Computed values

At the DFT (PBEsol) level, Y_La (14-fold site) in La₃Ir₂ [#148] (1 in 18) shows an a-axis length of 8.798 Å, a unit-cell edge length c of 17.10 Å, a doped-site bond distance d_avg, averaged over the 14 nearest neighbours of 3.258 Å and a lattice volume change on a per-atom basis of -0.224 %.

At the DFT (PBEsol) level, the (010) Ca₂RuSi₂ surface [#12] (8.5 Å film) shows a work function Φ of 3.5 eV.

At the r2SCAN+D4 level, neutral V_Ag in Ag₃O [#162] (24-atom cell, O-rich) shows a ΔEf of 1.3 eV.

At the DFT (PBEsol) level, the (100) yttrium selenide fluoride surface [#129] (11.5 Å film) shows a computed bandgap of 1.4 eV.

At the DFT (PBEsol) level, K substituting for Na in NaAgF2 [P63/mmc] (1 in 8) shows a median energy of optical transitions of 8.542 eV.

At the HISS level, Se_Ge in monoclinic indium digermanate (1 in 8) (remark: doubtful: this method may have relaxed the cell to another structure than the given one) shows a computed max. energy gap near EF of 3.114 eV and a computed HOMO-LUMO energy gap ΔEHL of 3.114 eV. When undoped In2Ge2O7 (C2/m) is measured, the band gap is 4.43 eV.

According to DFT (PBEsol), Ba₃Pd₂PtMn₃Ga₃ [#8] has a net magnetization of 0.8 Bohr magnetons per atom.

At the HSE12s level, the (110) Fe₅Pt₂PdNi₂ surface [#47] (6.4 Å film) shows a computed bandgap of 0.0 eV.

At the DFT (r2SCAN) level, Ti3PdNi3P4 [Pm] shows a D_calc of 6.087 g/cm³, a mean nearest-neighbor separation of 2.309 Å, an a-axis length of 6.090 Å, a b of 3.596 Å, a unit-cell edge length c of 6.852 Å and a cell angle beta (conventional cell) of 91.04 °.

At the DFT (PBEsol) level, KV₂Br₃Cl₃ [#8] shows a net magnetization of 0.6 Bohr magnetons per atom.

At the DFT (r2SCAN) level, the (100) surface of Y5Bi4Se [I4/m] (14.5 Å film) shows a density of states within about 0.2 eV of the Fermi energy of 0.242 states/eV per atom.

According to PET-MAD-S 1.6 (machine-learned potential), Pt₈In [#139] has a ΔHf of -0.2 eV per atom.

At the PET-OMat-S (machine-learned potential) level, the (10-10) nickel monogermanide surface [#191] (14.3 Å film) shows a surface energy per unit area of 1.3 J/m^2.

According to DFT (r2SCAN), the (100) surface of TaGa2Al [I4/mmm] (15.2 Å film) has a surface energy per unit area of 1.7 J/m^2.

According to DFT (r2SCAN), ZrAu₄ [#139] (remark: doubtful: a reported test of magnetic order or of stability may not show what is said of it) has a compression modulus of 149 GPa.

According to DFT (LDA), Ta₂Nb₂Se₃S₃ [#6] has a density of states within about 0.4 eV of the Fermi energy of 0.466 states/eV per atom.